Computed values

With SG4, we obtain for the orthorhombic Pd3Ge(010) surface (Pnma) (slab thickness = 3.9 Å) a density of states within about 0.2 eV of the Fermi energy of 0.558 states/eV per atom.
With r2SCAN, we obtain for tetragonal Fe4Co3Pd (I4/mmm) (remark: doubtful: it relaxed to a cell whose proportions differ from the given one's by over 8%) a density of states within about 0.2 eV of the Fermi energy of 0.776 states/eV per atom, a spin polarization near the Fermi level of -65.27 %, a Hill shear modulus of 72.59 GPa, a modulus of elasticity (Hill average) of 192.8 GPa, an elastic stiffness coefficient c11 of 304.1 GPa and an elastic stiffness coefficient c12 of 78.94 GPa.
With HSE12s, we obtain for the (100) surface of CuZn8 (I4/mmm) (8.0 Å film) (remark: doubtful) a density of states within about 0.2 eV of the Fermi energy of 0.330 states/eV per atom.
With r2SCAN, we obtain for the (100) surface of Y2Pt6Si (C2/m) (9.3 Å film) a density of states within about 0.2 eV of the Fermi energy of 0.470 states/eV per atom.
Calculations on the tetragonal Ti2CoCu(110) surface (P4mm) (slab thickness = 6.4 Å) with r2SCAN yield a density of states within about 0.2 eV of the Fermi energy of 0.722 states/eV per atom, a spin polarization near the Fermi level of 4.71 % and a largest atomic spin magnetic moment of 1.516 Bohr magnetons.
With HISS, we obtain for a (010) surface slab of Au5Cu (~8 Å slab cut parallel to the {11-20} planes of the hexagonal parent structure) a density of states within about 0.2 eV of the Fermi energy of 0.267 states/eV per atom.
Calculations on a (111) film of Rh3Ga (about 13 Å thick, with In for the outermost Ga) with HSE06 yield a density of states within about 0.2 eV of the Fermi energy of 0.648 states/eV per atom.
Calculations on monoclinic NbWGe4 (C2/m) with WC yield a density of states within about 0.2 eV of the Fermi energy of 0.293 states/eV per atom.
Calculations on a (110) surface slab of YbIr (~12 Å thick, outermost Ir replaced by Ag) with HSE06 yield a density of states within about 0.2 eV of the Fermi energy of 0.595 states/eV per atom.
Calculations on the tetragonal Ir3Ga2Al(101) surface (P4/mmm) (slab thickness = 8.6 Å) with optB88-vdW yield a density of states within about 0.2 eV of the Fermi energy of 0.336 states/eV per atom.
With r2SCAN+D3(BJ)+SOC, we obtain for the orthorhombic AuAg4In(010) surface (Cmmm) (slab thickness = 12.5 Å) (remark: doubtful) a density of states within about 0.2 eV of the Fermi energy of 0.265 states/eV per atom.
Calculations on orthorhombic Au2In (Cmc2_1) with HSE06 yield a density of states within about 0.2 eV of the Fermi energy of 0.241 states/eV per atom.